| compound | space group | functional | CBM effective mass [m_e] |
|---|---|---|---|
| tetragonal Sr2AsBr | I4_1/amd | SOGGA | 0.35 |
| monoclinic BiAs3S6 | P2_1/m | r2SCAN+D3(BJ) | 0.45 |